DFT results

| compound | symmetry | system | method | remark | result |
|---|---|---|---|---|---|
| tetragonal Mo2TaC2 | P4/mbm | - | PBEsol+DMFT | - | largest lasting magnetic moment of any d shell in the paramagnetic regime 0.106 Bohr magnetons; instantaneous d-shell moment (maximum over sites) 1.730 Bohr magnetons; quasi-particle mass in units of the bare band mass 1.066 |
| hexagonal NbMo2VSe8 | P-6m2 | Vac_Se (q = 0) (site 1 of 4), 36-atom cell | PBEsol+DMFT | - | largest lasting magnetic moment of any d shell in the paramagnetic regime 0.709 Bohr magnetons; instantaneous d-shell moment (maximum over sites) 1.928 Bohr magnetons |
| orthorhombic CrTi3N4 | Pmmm | V_Cr (q = 0), 32-atom cell | PBEsol+DMFT | - | largest lasting magnetic moment of any d shell in the paramagnetic regime 1.784 Bohr magnetons; instantaneous d-shell moment (maximum over sites) 2.388 Bohr magnetons |
| IrCo3Ni | R3m | (11-20) surface, 3.8 Å film | PBEsol+DMFT | - | largest lasting magnetic moment of any d shell in the paramagnetic regime 1.425 Bohr magnetons; instantaneous d-shell moment (maximum over sites) 1.823 Bohr magnetons; quasi-particle mass in units of the bare band mass 3.074 |
| monoclinic H2FePO5 | C2/c | N_O (next to 2 H), 3.33% N | PBEsol+DMFT | not the ground state | largest lasting magnetic moment of any d shell in the paramagnetic regime 4.732 Bohr magnetons; instantaneous d-shell moment (maximum over sites) 4.757 Bohr magnetons |
| tetragonal Ni3Pd2PtFe4 (110) | P4mm | 3.7 Å film | PBEsol+DMFT | - | largest lasting magnetic moment of any d shell in the paramagnetic regime 2.907 Bohr magnetons; instantaneous d-shell moment (maximum over sites) 3.011 Bohr magnetons |
| cubic NiKCs2F6 | Fm-3m | - | PBEsol+DMFT | - | largest lasting magnetic moment of any d shell in the paramagnetic regime 2.818 Bohr magnetons; instantaneous d-shell moment (maximum over sites) 2.846 Bohr magnetons |
| Mg2VO4 | Fd-3m | - | PBEsol+DMFT | - | largest lasting magnetic moment of any d shell in the paramagnetic regime 0.968 Bohr magnetons; instantaneous d-shell moment (maximum over sites) 1.523 Bohr magnetons |
| tetragonal SnNi6Cr | P4/mmm | Ti_Cr, 1 in 4 | PBEsol+DMFT | - | largest lasting magnetic moment of any d shell in the paramagnetic regime 2.726 Bohr magnetons; instantaneous d-shell moment (maximum over sites) 3.202 Bohr magnetons |
| Cr3Fe | R-3m | (0001) surface, 4.0 Å film | PBEsol+DMFT | - | largest lasting magnetic moment of any d shell in the paramagnetic regime 2.319 Bohr magnetons; instantaneous d-shell moment (maximum over sites) 2.618 Bohr magnetons |
| orthorhombic AlCu3Ti2 (010) | Cmmm | 19.0 Å film | PBEsol+DMFT | - | largest lasting magnetic moment of any d shell in the paramagnetic regime 0.484 Bohr magnetons; instantaneous d-shell moment (maximum over sites) 1.763 Bohr magnetons; quasi-particle mass in units of the bare band mass 1.379 |
| tetragonal CoIrGe4 (101) | P4/mmm | 6.6 Å film | PBEsol+DMFT | - | largest lasting magnetic moment of any d shell in the paramagnetic regime 0.155 Bohr magnetons; instantaneous d-shell moment (maximum over sites) 1.371 Bohr magnetons; quasi-particle mass in units of the bare band mass 1.130 |